| Formula | Space group | Case | Method | Result |
|---|---|---|---|---|
| Ba3Rh(CN)3 (0001) | P63/m | top layer Ba3Rh(CN)3, then Ba3Rh(CN)3, from the bulk band edges | hybrid DFT (HSE06) | electron affinity 1.51 eV |
| BiGeTe3 | P-31m | germanium-site vacancy, in the growth limit that most favours this defect | r2SCAN+rVV10 with HSE06 band edges | formation energy with Fermi level at valence band top (charge -4) 2.86 eV |